crystal & space group & case & method & remark & result \\
\hline
ruthenium & P6$_{3}$/mmc & freestanding (11-20) thin film (t = 0.27 nm), 2 monolayers & DFT-r2SCAN & magnetic here, unlike the bulk, perhaps spuriously; functionals differ widely on its moments & maximum magnetic moment per atomic site 0.32 Bohr magnetons; signed sum of atomic magnetic moments in the 4-atom cell 1.28 Bohr magnetons \\
gas-phase dissociation MoCp2Me2 → MoCpMe2 + Cp & - & - & B2GP-PLYP-D3(BJ)//ωB97X-D3(BJ) & not checked against measurements; a ground state's spin is unsure & bond strength (BDE, 0 K) 4.21 eV \\
gaseous IrI2 & - & name: iridium diiodide & ωB97M-V//ωB97X-D3(BJ) & a ground state's spin is unsure & cation energy change on optimisation from the neutral molecule's geometry -0.19 eV \\
Hf$_{0.5}$Zr$_{0.5}$O$_{2}$ in the polar orthorhombic (Pca2₁) phase with anion-site N (3.12%) and compensating vacancies on 1.56% of the O sites & - & coherently strained (001) film, 0% biaxial, disorder represented by one Hf$_{16}$Zr$_{16}$O$_{61}$N$_{2}$ quasirandom cell, single ferroelectric domain, 1-axis long, 3-axis parallel to the fluorite-referenced polarization & DFT-r2SCAN & not checked against measurements & piezoelectric coefficient e$_{33}$ -1.02 C/m²; piezoelectric coefficient e$_{31}$ -1.55 C/m²; piezoelectric coefficient e$_{32}$ -1.44 C/m²; piezoelectric coefficient e$_{15}$ -0.23 C/m²; piezoelectric coefficient e$_{24}$ 0.65 C/m² \\
a shorted capacitor of tetragonal (P4mm) PbZr0.5Ti0.5O3 (001) between NbO2-ended SrNbO3(001) electrodes & - & 17 cation planes thick, ending in PbO, ordered alloy, cubic perovskite SrNbO3 strained to fit the film, abrupt single-domain model & TASK on r²SCAN+rVV10 geometries & the same calculation in HSE06 missed its lab check; sensitive to spin; carriers spilled into the film in r2SCAN+rVV10, so barriers and fields reflect a pinned band edge, not the interface & conduction-band offset from the electrode Fermi level (P away from the interface) 0.18 eV; n-type SBH (polarization into the interface) -0.43 eV; p-type SBH (polarization away from the interface) 3.23 eV; Φ$_{p}$ (P pointing toward the interface) 3.84 eV \\
CoSi & P213 & randomly placed Co vacancies, 6.2 per 100 lattice sites, or 12% of the Co sites & LDA on PBEsol geometries & - & electronic density of states at the Fermi energy, N(E$_{F}$) 0.27 states/(eV atom) \\
gaseous TiC9ClH21O3 in the saturated vapor over solid Ti2(OiPr)6Cl2 & - & molecular crystal, P43212, Z = 4 (primitive cell) & rev-vdW-DF2 & this method missed its lab check on differences between like compounds; melting and decomposition are ignored; this method overstates metal-organics' vapor pressures, on average over tenfold; a very soft mode may overstate the entropy and pressure; this functional's sublimation energies depend on the pseudopotentials & molar fraction at a saturation vapour pressure of 1 Torr 1 \\
polar orthorhombic (Pca21) ZrO2 with Ti on 6.25% of the cation sites & - & (001) film at +2% biaxial strain, one quasi-random Zr30Ti2O64 cell, lowest unconstrained path found for polarization reversal in 32 formula units & DFT (LDA) & not checked against measurements; the path passes a structure below both polar states; its saddle is one of uniform reversal & barrier height for polarization switching 8.6 meV per formula unit \\
zinc-blende AlP & F-43m & C on Al's site, with the pure elements as reservoirs & DFT-HSE06 & a lower state may be missing; not checked against measurements & defect formation enthalpy with the Fermi energy at midgap 5.08 eV; ground-state defect charge for E$_{F}$ − E$_{V}$ = E$_{g}$/2 1 e; formation energy at the VBM for charge state +1 3.94 eV; formation energy at the VBM for charge state 0 5.71 eV; formation energy at the VBM for charge state -1 7.93 eV \\
fluorinated (-111) facet of m-HfO$_{2}$ carrying 18.3 F per square nanometre & - & reaction Hf(acac)* + 3 F* → Hf vacancy + HfF3(acac)(g) at a top Hf atom (originally bonded to already come out onto the surface, 6.3 Å from its site, and has 6 F), after surface restructuring, in a cell of 1.31 nm² & HSE06-D3(BJ)//r²SCAN+rVV10 & not checked against measurements; the surface has many rebuilt forms, and lower ones may exist; the surface is metastable, as it has a lower form & desorption energy (E$_{des}$) of the etch product 3.42 eV \\
rutile tin dioxide & P4$_{2}$/mnm & Sn-site Si & DFT-HSE06 & - & photoluminescence linewidth at 300 K for recombination of a conduction-band electron with the defect in charge state +1 0.71 eV \\
*CH$_{2}$C → *CHC + *H on RuAl(100) (Al-terminated) & - & - & optB88-vdW//rev-vdW-DF2 & the same calculation in rev-vdW-DF2 missed its lab check & E$_{TS}$ − E$_{IS}$, with the adsorbed reactant as initial state 0.74 eV \\
silicon & - & complex formed by Al on a lattice site and N on a lattice site, charge -1, spin 1/2, about Cs symmetry, nucleus: Si with 4 Si at 2.33 to 2.35 Å, 2.33 Å from the atom with the most spin & DD-PBE0 on HSE06 geometries & the isotropic part lacks core polarization & isotropic ²⁹Si hyperfine parameter A$_{iso}$ 9.22 MHz; anisotropic part b of the silicon-29 hyperfine interaction (where A∥ = a + 2b) -1.12 MHz \\
polar orthorhombic (Pca21) ZrO$_{2}$ with Gd on 6.25% of the cation sites and Ta on 6.25% of the cation sites & - & stress-free, single Zr$_{28}$Gd$_{2}$Ta$_{2}$O$_{64}$ special quasirandom structure, collective polarization reversal through the nonpolar tetragonal intermediate & DFT-r2SCAN & not checked against measurements; probably an upper bound & barrier height for polarization switching 34.3 meV per formula unit \\
dissociation step HCl(a) → Cl(a) + H(a) on Ni$_{2}$Si(100) (δ phase, Ni termination, b < a < c) & - & - & rev-vdW-DF2 & the saddle is mainly another motion than the bond's breaking & d(Cl–H) at the transition state for the bond being cleaved 1.34 Å; absolute value of the transition-state imaginary frequency, frozen slab 273 cm-1; q$_{Bader}$(ads) at the TS -0.02 e; zero-point energy contribution to the forward activation barrier -0.05 eV \\
aqueous cleavage of the Si-N bond of SiF3-NHSiH3 (a cluster model of silicon nitride) by water (helped by acetic acid) & - & explicit solvation by 3 further H2O, 1 mol dm⁻³ etchant, by an associative mechanism & ωB97M-V/SMD//B3LYP-D4 & this method missed its lab check; ωB97M-V's Si-N barriers are far below those from measured etch rates & contribution of the gas-phase electronic energy to Δ‡G at T = 25 °C -9.1 kJ/mol; implicit solvation contribution to the free energy barrier at 25 °C -25.3 kJ/mol; zero-point correction to the Gibbs free energy barrier at 25 °C 0.1 kJ/mol; thermal enthalpy contribution to the Gibbs free energy of activation at 25 °C -4.1 kJ/mol; −TΔ‡S (25 °C) 63.3 kJ/mol \\
cobalt disilicide & Fm-3m & freestanding (100) thin film (t = 0.71 nm), conduction along [011] at 300 K, ordered array of 7.1 fluorine adatoms per nm² on the upper face of 5 atomic layers ending in silicon on both sides & DFT-r2SCAN & not checked against measurements & width-normalised Sharvin conductance G$_{Sh}$/W 6.54 G₀/nm; ballistic electrical conductance divided by cross-section area 0.715 ×10¹⁵ S/m²; area-normalized ballistic conductance relative to bulk 0.895; conductivity relative to bulk at the same constant relaxation time 0.703; ballistic conductance ratio G/G$_{clean}$ (same crystallographic direction) 0.912 \\
gaseous Ir(Me-amd)(C2H4) & - & name: (N,N'-dimethylacetamidinato)(ethylene)iridium & ωB97X-D3(BJ) & - & vibrational zero-point energy 5.065 eV \\
lone Ni adatom on a suspended 1H-MoS$_{2}$ sheet, one layer thick, strained 4% in biaxial tension, with two nearest S vacancies on opposite surfaces & - & - & rev-vdW-DF2 on r²SCAN+rVV10 geometries & the same calculation in r2SCAN+rVV10 missed its lab check & E$_{sheet}$ + E$_{free}$ atom − E$_{sheet}$+atom at the most stable site 4.50 eV; energy at the penetration transition state, referenced to the free atom -3.95 eV; energy at the most stable site relative to an adatom on the pristine sheet -0.92 eV; saddle-point energy for permeation through the sheet, relative to an adatom on the pristine sheet -0.37 eV \\
InGaZnO4 & P2/m & Cr on Ga's site, with its cations ordered, in its lowest form at each charge & DFT-r2SCAN & not checked against measurements & double donor level (+/2+) above E$_{v}$ 0.01 eV; rate of change with pressure of E$_{T}$ − E$_{V}$ for the (+2/+1) level -24 meV/GPa; pressure coefficient of E$_{C}$ − ε(+2/+1) 43 meV/GPa \\
gaseous HfF4 & - & name: hafnium tetrafluoride & r²SCAN-D4//ωB97X-D3(BJ) & not checked against measurements & vertical IP 13.82 eV; adiabatic IP 13.72 eV; adiabatic electron affinity (AEA) 0.43 eV; negative-ion vertical detachment energy 2.19 eV \\
amorphous In-Ga oxide (In:Ga = 1:1) & - & O atom (neighbours Ga at 1.88 Å (which has 5 O), Ga at 2.02 Å (5 O), In at 2.20 Å (6 O), In at 2.23 Å (5 O)), defect-free, quenched sample 2, 1 eV broadening, energy scale calibrated to ZnO's measured peak & r²SCAN with half a core hole & not checked against measurements; a learned potential made the glass & O K-edge absorption cross section at the 1st of 3 peaks 0.98 Mb; maximum cross-section σ$_{max}$ of O K-edge absorption peak 2 of 3 1.17 Mb; oxygen K-edge X-ray absorption cross section at peak 3 of 3 1.12 Mb \\
rutile TiO$_{2}$ with 1 Ti replaced by Al and 1 interstitial hydrogen in a supercell of 8 formula units & - & film orientation: (101), in-plane lattice: clamped to MoO$_{2}$, space group: P1, configuration: lowest in energy found, axes: ideal rutile cell & DFT (LDA) & not checked against measurements; for one orientation of the dopants & a-axis lattice constant 4.673 Å; b-axis length 4.735 Å; lattice constant c 2.885 Å; cell volume per formula unit 31.87 Å³; largest cell-angle deviation Δθ$_{max}$ from 90° 3.0 ° \\
copper & Fm-3m & open [11-2] step on the (111) surface, unreconstructed, monatomic step, from vicinal (465), terrace width 12.6 Å & RPBE on rescaled PBEsol geometries & the same calculation in r2SCAN+rVV10 missed its lab check & ledge formation energy per edge repeat unit 457 meV; step formation energy β per unit length 101.5 meV/Å \\